Computed values

When a Ga atom (bonded to 5 O at 1.80 to 2.08 Å) in amorphous InGaZnO4 (cooled at 270 K/ps) (defect-free, quenched sample 8) is calculated with HSE06 on r²SCAN geometries (remark: such values missed their lab check; a learned potential made the glass), the quadrupole coupling C_Q of ⁷¹Ga is 16.7 MHz.